{"formula": "AlHf₄N₄", "sg": "I4/m", "case": "at 16 GPa", "xc": "MACE-MPA-0 (machine-learned potential)", "minimum optical phonon frequency ω_min at the Γ point (imaginary modes negative) [cm-1]": 102.1}
{"formula": "YSc₂AlN₄", "sg": "Cmmm", "case": "+2.4% biaxial strain in the (010) plane", "xc": "PBEsol", "calculated band gap Eg [eV]": 0.2}
{"formula": "CdSb₂", "sg": "Pna2₁", "xc": "M06-SX", "calculated minimum direct band gap [eV]": 1.262}
{"formula": "YCo₂SiP", "sg": "I4mm", "xc": "r2SCAN", "minimum optical phonon frequency ω_min at the Γ point (imaginary modes negative) [cm-1]": 173.0}
{"formula": "chalcopyrite MgSnP₂", "case": "+1.2% uniaxial strain along [110]", "xc": "PBEsol", "remark": "doubtful", "average high-frequency dielectric constant": 9.467, "directionally averaged long-wavelength refractive index": 3.077}
{"formula": "ordered ZnS₀.₈Te₀.₂", "sg": "I4̄m2", "xc": "Stillinger-Weber (force field)", "volume per atom [Å³/atom]": 22}
{"formula": "V₂Se₅", "sg": "C2/c", "xc": "LDA", "near-Fermi-level density of states (DOS, window half-width ≈ 0.4 eV) [states/eV per atom]": 0.805, "spin polarisation near the Fermi level [%]": 9.00, "max. atomic spin moment ms [μB]": 0.575}
{"formula": "CaHgC₄N₄S₄", "sg": "I4̄", "xc": "PBEsol", "minimum optical phonon frequency ω_min at the Γ point (imaginary modes negative) [cm-1]": -42.24, "average high-frequency dielectric constant": 3.582, "directionally averaged long-wavelength refractive index": 1.893, "birefringence Δn (ne − no)": -0.205}